With DFT-PBEsol, we obtain for a 2D sheet of Bi4Sb2Se9 (remark: doubtful: the cell and its end members may not have kept one structure) an energy of mixing from Sb2Se3 and Bi2Se3 as such sheets of -1.775 meV/atom.